First-principles data

r2SCAN run on MgAl3GeN5 [C222_1, #20] finished: r2SCAN electronic dielectric constant = 4.45
HSE06+D3 run on W2Se7 [P3] finished: formation energy from the elements = -0.34 eV per atom